Benchmark for Nowotny–Juza LiZnN

### Density
| source | value | notes |
|---|---|---|
| LDA | 5.199 g/cm³ | calculated |
| PBEsol | 4.997 g/cm³ | calculated |
| r2SCANh | 5.02 g/cm³ | calculated |
| HSE06 | 4.97 g/cm³ | calculated |
| rev-vdW-DF2 | 4.9 g/cm³ | calculated |
| PBE | 4.797 g/cm³ | calculated |
| r2SCAN+rVV10 | 5.03 g/cm³ | calculated |
| r2SCAN | 4.98 g/cm³ | calculated |
| measured | 4.61 g/cm³ | antifluorite type |

### Lattice constant a
| source | value | notes |
|---|---|---|
| BLYP | 4.983 Å | calculated |
| LDA | 4.795 Å | calculated |
| rVV10 | 4.949 Å | calculated |
| PBE+D3 | 4.847 Å | calculated |
| PBE | 4.926 Å | calculated |
| HSE06 | 4.867 Å | calculated |
| r2SCAN | 4.867 Å | calculated |
| PBE0 | 4.866 Å | calculated |
| revPBE | 4.965 Å | calculated |
| HSEsol | 4.822 Å | calculated |
| BEEF-vdW | 4.951 Å | calculated |
| r2SCAN0 | 4.838 Å | calculated |
| MS2 | 4.852 Å | calculated |
| PBEsol | 4.859 Å | calculated |
| measured | 4.89 Å | C1 type, ordered |